Calculated properties

Compound  Case  Method  Remark  Result
an adlayer of atomic Si on Ru(10-15)  1.35 nm² cell  rev-vdW-DF2  the surface itself rearranges; at best metastable in rev-vdW-DF2  average formation energy per adsorbate at a coverage of 17.7 nm⁻², relative to gas-phase SiH<sub>4</sub> and H<sub>2</sub> -1.01 eV
atomic Br(ads) layer on ZrSi<sub>2</sub>(021) (Si-term., c < a < b)  supercell area of 0.92 nm²  RPBE//rev-vdW-DF2  not checked against measurements  average formation energy per adsorbate with respect to Br<sub>2</sub> gas, 1.1 adsorbates/nm² -1.81 eV; average formation energy per adsorbate with respect to Br<sub>2</sub> gas, 2.2 adsorbates/nm² -1.78 eV; average formation energy per adsorbate with respect to Br<sub>2</sub> gas, 3.3 adsorbates/nm² -1.72 eV; average formation energy per adsorbate with respect to Br<sub>2</sub> gas, 4.4 adsorbates/nm² -1.63 eV; average formation energy per adsorbate with respect to Br<sub>2</sub> gas, 5.5 adsorbates/nm² -1.50 eV; average formation energy per adsorbate with respect to Br<sub>2</sub> gas, 6.6 adsorbates/nm² -1.41 eV
adsorbed NH<sub>2</sub> on the (111) surface of platinum  supercell area of 1.29 nm²  optB88-vdW//rev-vdW-DF2  the surface itself rearranges; at best metastable in rev-vdW-DF2  average formation energy per adsorbate at a coverage of 14.0 nm⁻², relative to gas-phase NH<sub>3</sub> and H<sub>2</sub> 0.70 eV
C adatom layer on the (211) face of rhodium  supercell area of 1.07 nm²  rev-vdW-DF2  a forced packing, past saturation  average formation energy per adsorbate at a coverage of 16.9 nm⁻², relative to gas-phase CH<sub>4</sub> and H<sub>2</sub> 3.01 eV
surface-bound CH on the mixed Co/Si-terminated (110) plane of CoSi<sub>2</sub>  supercell area of 1.21 nm²  RPBE//rev-vdW-DF2  not checked against measurements  average formation energy per adsorbate at a coverage of 0.8 nm⁻², relative to gas-phase CH<sub>4</sub> and H<sub>2</sub> 1.36 eV; average formation energy per adsorbate at a coverage of 2.5 nm⁻², relative to gas-phase CH<sub>4</sub> and H<sub>2</sub> 1.55 eV; average formation energy per adsorbate at a coverage of 4.9 nm⁻², relative to gas-phase CH<sub>4</sub> and H<sub>2</sub> 1.62 eV
CH<sub>3</sub>O adsorbed on Si-terminated tetragonal WSi<sub>2</sub>(112)  supercell area of 1.24 nm²  rev-vdW-DF2  not checked against measurements; the surface itself rearranges  E<sub>f</sub>/adsorbate (mean) at 5.6 per nm², gas references CH<sub>4</sub>, H<sub>2</sub>O and H<sub>2</sub> -0.25 eV; E<sub>f</sub>/adsorbate (mean) at 6.4 per nm², gas references CH<sub>4</sub>, H<sub>2</sub>O and H<sub>2</sub> -0.19 eV; E<sub>f</sub>/adsorbate (mean) at 7.2 per nm², gas references CH<sub>4</sub>, H<sub>2</sub>O and H<sub>2</sub> -0.10 eV; E<sub>f</sub>/adsorbate (mean) at 8.0 per nm², gas references CH<sub>4</sub>, H<sub>2</sub>O and H<sub>2</sub> -0.04 eV; E<sub>f</sub>/adsorbate (mean) at 9.6 per nm², gas references CH<sub>4</sub>, H<sub>2</sub>O and H<sub>2</sub> 0.18 eV
atomic C adsorbed on Al-terminated γ-TiAl(110)  supercell area of 1.37 nm²  rev-vdW-DF2  not checked against measurements; a forced packing, past saturation  average formation energy per adsorbate at a coverage of 12.4 nm⁻², relative to gas-phase CH<sub>4</sub> and H<sub>2</sub> 2.02 eV
P adatom layer on the (111) face of copper  supercell area of 0.9 nm²  optB88-vdW//rev-vdW-DF2  -  average formation energy per adsorbate at a coverage of 1.1 nm⁻², relative to gas-phase PH<sub>3</sub> and H<sub>2</sub> -0.44 eV; average formation energy per adsorbate at a coverage of 4.4 nm⁻², relative to gas-phase PH<sub>3</sub> and H<sub>2</sub> -0.62 eV; average formation energy per adsorbate at a coverage of 6.7 nm⁻², relative to gas-phase PH<sub>3</sub> and H<sub>2</sub> -0.61 eV; average formation energy per adsorbate at a coverage of 8.9 nm⁻², relative to gas-phase PH<sub>3</sub> and H<sub>2</sub> -0.60 eV; average formation energy per adsorbate at a coverage of 11.1 nm⁻², relative to gas-phase PH<sub>3</sub> and H<sub>2</sub> -0.54 eV; average formation energy per adsorbate at a coverage of 13.3 nm⁻², relative to gas-phase PH<sub>3</sub> and H<sub>2</sub> -0.51 eV
adlayer of SiF on Si-terminated PtSi(011) (axes b < a < c)  supercell area of 1.58 nm²  optB88-vdW//rev-vdW-DF2  not checked against measurements  E<sub>f</sub>/adsorbate (mean) at 0.6 per nm², gas references HF, SiH<sub>4</sub> and H<sub>2</sub> -1.46 eV; E<sub>f</sub>/adsorbate (mean) at 2.5 per nm², gas references HF, SiH<sub>4</sub> and H<sub>2</sub> -1.57 eV; E<sub>f</sub>/adsorbate (mean) at 7.6 per nm², gas references HF, SiH<sub>4</sub> and H<sub>2</sub> -1.53 eV; E<sub>f</sub>/adsorbate (mean) at 10.1 per nm², gas references HF, SiH<sub>4</sub> and H<sub>2</sub> -1.47 eV; E<sub>f</sub>/adsorbate (mean) at 11.4 per nm², gas references HF, SiH<sub>4</sub> and H<sub>2</sub> -1.29 eV; E<sub>f</sub>/adsorbate (mean) at 12.0 per nm², gas references HF, SiH<sub>4</sub> and H<sub>2</sub> -1.21 eV
adsorbed CN on the (211) surface of iridium  supercell area of 1.09 nm²  r2SCAN+rVV10//rev-vdW-DF2  the surface itself rearranges; may be far too high, as forms that rebuild the surface were set aside  E<sub>f</sub>/adsorbate (mean) at 16.4 per nm², gas references CH<sub>4</sub>, NH<sub>3</sub> and H<sub>2</sub> 3.65 eV
RuAl(100)-Al surface carrying an atomic P adlayer  supercell area of 1.07 nm²  rev-vdW-DF2  not checked against measurements  average formation energy per adsorbate at a coverage of 0.9 nm⁻², relative to gas-phase PH<sub>3</sub> and H<sub>2</sub> -1.32 eV; average formation energy per adsorbate at a coverage of 3.7 nm⁻², relative to gas-phase PH<sub>3</sub> and H<sub>2</sub> -1.13 eV; average formation energy per adsorbate at a coverage of 5.6 nm⁻², relative to gas-phase PH<sub>3</sub> and H<sub>2</sub> -0.86 eV; average formation energy per adsorbate at a coverage of 9.3 nm⁻², relative to gas-phase PH<sub>3</sub> and H<sub>2</sub> -0.62 eV; average formation energy per adsorbate at a coverage of 11.2 nm⁻², relative to gas-phase PH<sub>3</sub> and H<sub>2</sub> -0.55 eV; average formation energy per adsorbate at a coverage of 13.0 nm⁻², relative to gas-phase PH<sub>3</sub> and H<sub>2</sub> -0.52 eV
Si/CoSi(100) adlayer system with atomic Si on the mixed Co/Si termination  supercell area of 1.17 nm²  optB88-vdW//rev-vdW-DF2  not checked against measurements; at best metastable in rev-vdW-DF2  average formation energy per adsorbate at a coverage of 16.2 nm⁻², relative to gas-phase SiH<sub>4</sub> and H<sub>2</sub> -0.13 eV
atomic nitrogen overlayer on the Si/Ti-terminated (131) surface of C54-phase TiSi<sub>2</sub> (a < b < c setting)  supercell area of 1.11 nm²  optB88-vdW//rev-vdW-DF2  not checked against measurements; the surface itself rearranges  average formation energy per adsorbate with respect to N<sub>2</sub> gas, 16.3 adsorbates/nm² -1.26 eV
H adatom layer on the (111) face of nickel  supercell area of 0.85 nm²  optB88-vdW//rev-vdW-DF2  not checked against measurements  average formation energy per adsorbate with respect to H<sub>2</sub> gas, 16.5 adsorbates/nm² -0.48 eV; average formation energy per adsorbate with respect to H<sub>2</sub> gas, 18.9 adsorbates/nm² -0.48 eV; average formation energy per adsorbate with respect to H<sub>2</sub> gas, 23.6 adsorbates/nm² -0.34 eV
O adatom layer on the (0001) face of cobalt  supercell area of 0.85 nm²  r2SCAN+rVV10//rev-vdW-DF2  not checked against measurements  average formation energy per adsorbate with respect to O<sub>2</sub> gas, 1.2 adsorbates/nm² -2.83 eV; average formation energy per adsorbate with respect to O<sub>2</sub> gas, 18.8 adsorbates/nm² -1.83 eV
an adlayer of CH on Si/Ti-terminated Ti5Si3(0001)  1.44 nm² cell  optB88-vdW//rev-vdW-DF2  not checked against measurements; its magnetic state may differ from rev-vdW-DF2's; the program warned about an electronic state  average formation energy per adsorbate at a coverage of 2.8 nm⁻², relative to gas-phase CH<sub>4</sub> and H<sub>2</sub> 0.50 eV; average formation energy per adsorbate at a coverage of 4.2 nm⁻², relative to gas-phase CH<sub>4</sub> and H<sub>2</sub> 0.69 eV; average formation energy per adsorbate at a coverage of 6.3 nm⁻², relative to gas-phase CH<sub>4</sub> and H<sub>2</sub> 0.88 eV; average formation energy per adsorbate at a coverage of 8.3 nm⁻², relative to gas-phase CH<sub>4</sub> and H<sub>2</sub> 1.08 eV
an adlayer of atomic N on Ni/Si-terminated NiSi(010) (axes b < a < c)  1.16 nm² cell  r2SCAN+rVV10//rev-vdW-DF2  not checked against measurements; may be too high, as it was run without spin  average formation energy per adsorbate with respect to N<sub>2</sub> gas, 0.9 adsorbates/nm² -1.20 eV; average formation energy per adsorbate with respect to N<sub>2</sub> gas, 3.5 adsorbates/nm² -1.25 eV; average formation energy per adsorbate with respect to N<sub>2</sub> gas, 5.2 adsorbates/nm² -1.20 eV; average formation energy per adsorbate with respect to N<sub>2</sub> gas, 6.9 adsorbates/nm² -1.19 eV
Al-terminated Al<sub>3</sub>Ta(110) with an adlayer of CN  supercell area of 1.4 nm²  RPBE//rev-vdW-DF2  not checked against measurements; the surface itself rearranges; at best metastable in rev-vdW-DF2; may be far too high, as forms that rebuild the surface were set aside  E<sub>f</sub>/adsorbate (mean) at 9.3 per nm², gas references CH<sub>4</sub>, NH<sub>3</sub> and H<sub>2</sub> 2.93 eV
B adatom layer on the (110) face of molybdenum  supercell area of 1.12 nm²  rev-vdW-DF2  lies above a mixture of thinner and denser layers in rev-vdW-DF2  average formation energy per adsorbate at a coverage of 2.7 nm⁻², relative to gas-phase BH<sub>3</sub> and H<sub>2</sub> -1.30 eV; average formation energy per adsorbate at a coverage of 8.0 nm⁻², relative to gas-phase BH<sub>3</sub> and H<sub>2</sub> -1.42 eV; average formation energy per adsorbate at a coverage of 14.3 nm⁻², relative to gas-phase BH<sub>3</sub> and H<sub>2</sub> -1.41 eV; average formation energy per adsorbate at a coverage of 16.9 nm⁻², relative to gas-phase BH<sub>3</sub> and H<sub>2</sub> -1.39 eV
surface-bound CH<sub>3</sub>CH(CH<sub>2</sub>)CH<sub>3</sub> on the mixed Al/Ir-terminated (110) plane of IrAl  supercell area of 1.02 nm²  optB88-vdW//rev-vdW-DF2  not checked against measurements; the surface itself rearranges; a forced packing, past saturation  average formation energy per adsorbate at a coverage of 6.8 nm⁻², relative to gas-phase CH<sub>4</sub> and H<sub>2</sub> 3.46 eV
W(110) bearing a layer of W adatoms  supercell area of 1.14 nm²  r2SCAN+rVV10//rev-vdW-DF2  not checked against measurements  adsorbate formation energy averaged over the layer, 0.9 nm⁻², taking W(s) as the zero of energy for W 1.36 eV; adsorbate formation energy averaged over the layer, 14.1 nm⁻², taking W(s) as the zero of energy for W 0.01 eV
an adlayer of NH on Mo/N-terminated β-Mo2N(001)  1.08 nm² cell  rev-vdW-DF2  not checked against measurements  average formation energy per adsorbate at a coverage of 0.9 nm⁻², relative to gas-phase NH<sub>3</sub> and H<sub>2</sub> -0.87 eV; average formation energy per adsorbate at a coverage of 3.7 nm⁻², relative to gas-phase NH<sub>3</sub> and H<sub>2</sub> -0.63 eV; average formation energy per adsorbate at a coverage of 5.6 nm⁻², relative to gas-phase NH<sub>3</sub> and H<sub>2</sub> -0.36 eV; average formation energy per adsorbate at a coverage of 6.5 nm⁻², relative to gas-phase NH<sub>3</sub> and H<sub>2</sub> -0.27 eV; average formation energy per adsorbate at a coverage of 16.7 nm⁻², relative to gas-phase NH<sub>3</sub> and H<sub>2</sub> 0.48 eV
EtCp-covered CoAl(110) with Al/Co termination  supercell area of 0.91 nm²  rev-vdW-DF2  not checked against measurements  average formation energy per adsorbate at a coverage of 1.1 nm⁻², relative to gas-phase CH<sub>4</sub> and H<sub>2</sub> 5.60 eV; average formation energy per adsorbate at a coverage of 2.2 nm⁻², relative to gas-phase CH<sub>4</sub> and H<sub>2</sub> 5.60 eV; average formation energy per adsorbate at a coverage of 4.4 nm⁻², relative to gas-phase CH<sub>4</sub> and H<sub>2</sub> 6.17 eV
an adlayer of atomic H on Mo/Si-terminated tetragonal MoSi2(110)  1.25 nm² cell  r2SCAN+rVV10//rev-vdW-DF2  not checked against measurements  average formation energy per adsorbate with respect to H<sub>2</sub> gas, 0.8 adsorbates/nm² -0.24 eV; average formation energy per adsorbate with respect to H<sub>2</sub> gas, 2.4 adsorbates/nm² -0.29 eV; average formation energy per adsorbate with respect to H<sub>2</sub> gas, 5.6 adsorbates/nm² -0.27 eV; average formation energy per adsorbate with respect to H<sub>2</sub> gas, 8.0 adsorbates/nm² -0.29 eV; average formation energy per adsorbate with respect to H<sub>2</sub> gas, 11.2 adsorbates/nm² -0.29 eV; average formation energy per adsorbate with respect to H<sub>2</sub> gas, 13.6 adsorbates/nm² -0.26 eV